{"formula": "InGaZnO4 with an amorphous structure", "case": "O atom (of a hydroxyl; neighbours Zn at 1.99 Å (which has 4 O), In at 2.18 Å (6 O), Zn at 2.31 Å (5 O); H at 0.978 Å; 0.98 Å from the defect) at interstitial H (charge +1; as a hydroxyl; nearest metals Zn at 2.3 Å, In at 2.5 Å, Zn at 2.6 Å, Ga at 2.6 Å and Zn at 2.8 Å), broadened by 1 eV, energy scale aligned to the experimental peak of ZnO", "xc": "r²SCAN with a full core hole", "remark": "not checked against measurements; a learned potential made the glass", "peak absorption cross section at the oxygen K edge (1st peak out of 3) [Mb]": 1.16, "O K-edge absorption cross section at the 2nd of 3 peaks [Mb]": 1.01, "O K-edge XANES peak cross-section (peak 3 of 3) [Mb]": 0.48}